crystal	space group	case	theory	remark	surface energy per unit area [J m-2]	lab value
orthorhombic ordered Zr$_{0.5}$Ti$_{0.5}$O$_{2}$	No. 26	(110) facet, d$_{slab}$ = 7.2 Å	RPBE	doubtful: it includes the strain energy of another functional's geometry	0.3	-
zinc-blende GaN	No. 216	(110) facet, d$_{slab}$ = 11.1 Å	PBEsol	-	1.9	-
orthorhombic PtHfSi	No. 62	(001) facet, d$_{slab}$ = 11.2 Å	PBEsol	-	2.6	-
FeB-type ZrSi	-	(100) facet, d$_{slab}$ = 10.4 Å	MACE-MPA-0 (machine-learned potential)	-	2.2	-
delafossite InCuO$_{2}$	-	(11-20) facet, d$_{slab}$ = 6.6 Å	MACE-MPA-0 (machine-learned potential)	-	0.8	-
ε-Fe	-	(0001) facet, d$_{slab}$ = 15.4 Å	MEAM (force field)	-	2.1	Fe (phase not stated): mean surface energy = 2 J/m² (at elevated temperature)
rhombohedral SnCdTe$_{3}$	No. 160	(11-20) facet, d$_{slab}$ = 8.7 Å	PET-OMat-S (machine-learned potential)	-	0.0	-
NbMoN2	P-6m2	(11-20) surface, 7.3 Å film	PW91	doubtful: it includes the strain energy of another functional's geometry	1.8	-
orthorhombic VScSi$_{4}$	No. 22	(110) facet, d$_{slab}$ = 6.3 Å	MACE-MPA-0 (machine-learned potential)	-	1.7	-
monoclinic Ni$_{6}$Pt	No. 12	(100) facet, d$_{slab}$ = 14.9 Å	PBEsol	doubtful: it includes the strain energy of another functional's geometry	2.7	-
rhombohedral ordered Ga$_{0.2}$Al$_{0.8}$P$_{0.6}$As$_{0.4}$	No. 160	(11-20) facet, d$_{slab}$ = 3.9 Å	PBEsol	-	0.7	-
monoclinic ordered Hf$_{0.5}$Ti$_{0.5}$O$_{2}$	No. 7	(010) facet, d$_{slab}$ = 5.3 Å	SevenNet-l3i5 (machine-learned potential)	doubtful	0.6	-
GaP	-	(110) facet, d$_{slab}$ = 9.6 Å	PBE	-	0.7	surface energy = 1.5 J/m² (single crystal, (110) face, indentation bend fracture)
tetragonal VTa$_{2}$C$_{3}$	No. 139	(110) facet, d$_{slab}$ = 8.8 Å	PET-MAD-S 1.6 (machine-learned potential)	-	1.5	-
tetragonal Mn$_{2}$LaSi$_{2}$	No. 139	(101) facet, d$_{slab}$ = 3.7 Å	BLYP	doubtful: it includes the strain energy of another functional's geometry	1.2	-
Sn2GeSiO8	Cmm2	(010) surface, 9.6 Å film	PBE	doubtful: it includes the strain energy of another functional's geometry	0.9	-
rock-salt InN	No. 225	(001) facet, d$_{slab}$ = 11.8 Å	PBE	-	0.7	-
tetragonal Ni$_{2}$FeBe	No. 123	(110) facet, d$_{slab}$ = 3.6 Å	PBE	-	2.3	-
RuNiGe2	Pmn21	(100) surface, 7.9 Å film	LDA	doubtful: it includes the strain energy of another functional's geometry	2.0	-
rhombohedral Sr$_{2}$OS	No. 166	(11-20) facet, d$_{slab}$ = 3.9 Å	PBEsol	-	0.6	-
Sc3InN4	C2/m	(010) surface, 6.4 Å film	PBEsol	-	2.4	-
rhombohedral RuTa	No. 166	(11-20) facet, d$_{slab}$ = 8.7 Å	PBEsol	-	2.5	-
orthorhombic ordered Zr$_{0.5}$Ti$_{0.5}$Si$_{2}$	No. 38	(010) facet, d$_{slab}$ = 7.2 Å	LDA	doubtful: it includes the strain energy of another functional's geometry	2.3	-
MnNiAs	F-43m	(110) surface, 6.0 Å film	r2SCAN	doubtful: it includes the strain energy of another functional's geometry	1.4	-
orthorhombic ordered Mg$_{0.5}$Zn$_{0.5}$O	No. 31	(100) facet, d$_{slab}$ = 9.9 Å	MACE-MPA-0 (machine-learned potential)	-	1.1	-
InGa3AsPSb2	Cm	(010) surface, 8.4 Å film	PBEsol	-	0.5	-
β-Ge3N4	P63/m	(0001) surface, 6.2 Å film	PET-OMAD-S (machine-learned potential)	-	2.0	-
trigonal FeAuTe$_{2}$	No. 164	(10-10) facet, d$_{slab}$ = 10.7 Å	PBEsol	doubtful	0.6	-
orthorhombic Zr$_{2}$HfN$_{3}$	No. 71	(001) facet, d$_{slab}$ = 19.4 Å	SevenNet-l3i5 (machine-learned potential)	-	2.1	-
marcasite-type RuTe$_{2}$	No. 58	(100) facet, d$_{slab}$ = 8.0 Å	PET-OMAD-S (machine-learned potential)	-	1.5	-
rhombohedral ordered Li$_{2}$S$_{0.5}$Se$_{0.5}$	No. 166	(11-20) facet, d$_{slab}$ = 4.2 Å	revTPSS	doubtful: it includes the strain energy of another functional's geometry	0.4	-
tetragonal ordered RuGa$_{0.5}$Al$_{0.5}$	No. 123	(110) facet, d$_{slab}$ = 4.2 Å	PBE	doubtful: it includes the strain energy of another functional's geometry	2.1	-